According to r²SCAN, the (001) surface plane of SiTeZr in I4/mmm has a work function of 4.86 eV.
At the VASP (PBE, rigid bands) level, CN|Si4|F at +2% strain with 20×10¹² electrons per cm² shows a gate voltage of -1.77 V and a capacitance-equivalent thickness of 1.82 nm.
According to r²SCAN, PRu2 in Pnma has a formation energy of -0.44 eV per atom.
According to rev-vdW-DF2, Br2Na2OTl2 in I4/mmm has a volume of 26.8 Å³ per atom.
According to r2SCAN+rVV10, ordered NbSe0.5S1.5 in Pm has a largest atomic moment of 0.45 μB, a magnetisation of 0.00 T and a lead of parallel spins over the best other order of -6 meV per magnetic atom.
At the r²SCAN level, CdLaNi4 in F-43m shows a density of 8.93 g/cm³, an energy above competing phases of 32 meV/atom, a cohesive energy of 4.15 eV/atom and a states at Fermi level of 0.46 per eV per atom.
At the VASP (PBEsol) level, ZnTe doped to 10^18.02 cm⁻³ with lithium and grown at 550 °C with the anion chemical potential a fraction 1 of the way from the anion-poor to the anion-rich limit shows a log10 of the holes per cm³ of 18.32, an acceptor level of 0.0447 eV and a supersaturation of -0.586 eV.
According to r²SCAN, Ir2Si2Th in I4/mmm has a density of 13.03 g/cm³, an energy above competing phases of 37 meV/atom, a cohesive energy of 7.03 eV/atom and a states at Fermi level of 0.35 per eV per atom.
At the r²SCAN level, Ba3N2O12Si6 in P-3 shows a volume of 13.8 Å³ per atom.
At the B3LYP-D3(BJ) energies with OrbMol vibrations in transition-state theory and a hole-coating simulation level, H3GeNMe2 at 120 °C shows a log10 of the slower surface's coated share of -8.65.
According to r²SCAN, ordered Cs0.6Li0.4F in I4/mmm has a volume of 18.8 Å³ per atom.
According to HSE, Na3O4V in Pmn2_1 has a calculated band gap of 5.75 eV.
At the r²SCAN level, BaNa8O5 in P-3m1 shows a calculated band gap of 2.76 eV.
According to r²SCAN, BaGe4O9 in P-6c2 has a density of 4.78 g/cm³, an energy above competing phases of 22 meV/atom and a cohesive energy of 5.16 eV/atom. In the lab, BaGe4O9 (hexagonal) shows a density of 5.09 g/cm³.
At the rev-vdW-DF2 level, Li3CuO2 in Ibam shows a formation energy of -1.62 eV per atom.
According to r2SCAN+rVV10, ILuS in Pmmn has a magnetic moment of 0.00 μB per atom.
According to our DFT code (PBEsol), HfO2: monoclinic HfO2 with 3 C, 1 F and 1 H added, and 3 O removed, in charge state +2, structure f539df has an energy from the start of -0.56 eV.
At the r2SCAN+rVV10 level, the (100) surface plane of ClCuP4Se3 in P2_1/c shows a semilocal electron affinity of 3.49 eV and a semilocal ionisation energy of 5.16 eV.
According to r2SCAN+rVV10, HfOS in P2_13 has a volume of 15.1 Å³ per atom.
At the r²SCAN level, Al2O15Re2V2 in R32 shows a formation energy of -2.36 eV per atom.
At the rev-vdW-DF2 level, As2O6Sr in P-31m shows a formation energy of -1.89 eV per atom.
At the r2SCAN+rVV10 level, Al(OH)2Cl·2H2O in C2/c shows a formation energy of -1.54 eV per atom.
At the r²SCAN level, As2CuLa in C2/m shows a magnetic moment of 0.00 μB per atom.
According to HSE, AlISbZn in P-3m1 has a calculated least direct gap of 1.28 eV.